Simulation summary

[DFT (r2SCAN)] LuThAsS (space group R3m): ρph(300 K) along the best-conducting direction (r2SCAN) = 38.30 micro-ohm cm, resistivity anisotropy ρ_max/ρ_min (r2SCAN) = 1.37, phonon contribution to the resistivity at 77 K (Ziman formula, r2SCAN meta-GGA) = 8.43 micro-ohm cm, temperature coefficient of resistivity (TCR) due to electron-phonon scattering at 300 K, calculated with r2SCAN = 0.35 % per K, Drude momentum relaxation time at T = 300 K calculated with r²SCAN = 6.7 fs, r2SCAN plasma frequency = 4.16 eV
[r2SCAN+rVV10] GeAs (space group I4mm): net spin moment = 0.0 μB per atom
[r2SCAN+rVV10 with independent particles and HSE06's gap] La2Si4CN6 (space group Pnma): optical absorption coefficient α at 589 nm = 0.00 per μm
[DFT (r2SCAN)] Ca₂Pd₂Ga (space group C2/c): hyperbolic bandwidth = 0.00 eV, CIELAB chroma = 9, CIELAB L* = 83, CIELAB red–green component = -3, CIE b* = 9, minimum ħω_p over polarizations = 2.25 eV
[DFT (r2SCAN)] TiPN3 (space group Amm2): density = 3.15 g/cc, energy of cohesion = 5.46 eV atom⁻¹
[a calculation of effective masses (r2SCAN on HSE06's structure, without spin-orbit coupling)] ScSbO4 (space group I41md): minimum eigenvalue of the hole effective-mass tensor = 1.88 m_0, hole effective mass in the heaviest direction = 1.91 m_0, vertical energy spacing from the valence band edge to the next band below = 0.38 eV, smallest vertical gap to the next band up among states near the conduction band edge = 1.70 eV, minimum VB1–VB2 splitting over states near the VBM = 0.35 eV
[DFT (r2SCAN)] Sc3CdC (space group Pm-3m): optical transmission window width above the lowest-energy plasmon = 0.00 eV, hyperbolic bandwidth = 0.00 eV, CIELAB L* = 77, minimum ħω_p over polarizations = 2.48 eV, plasmonic quality factor −ε1/ε2 at 633 nm = 0.00
[DFT (r2SCAN)] Ti₂Se₂S (space group R3̄m): net spin moment = 0.0 μB per atom